Simulation summary

| Formula | Space group | Functional | Result |
|---|---|---|---|
| FeNi5 | Cmmm | r²SCAN | stiffness matrix element C44 150 GPa; stiffness matrix element C55 150 GPa; stiffness matrix element C66 145 GPa |
| LaYNi2Ge4 | Amm2 | r²SCAN | stiffness matrix element C11 165 GPa; stiffness matrix element C12 64.0 GPa; stiffness matrix element C13 91.8 GPa; stiffness matrix element C22 151 GPa; stiffness matrix element C23 74.2 GPa; stiffness matrix element C33 175 GPa |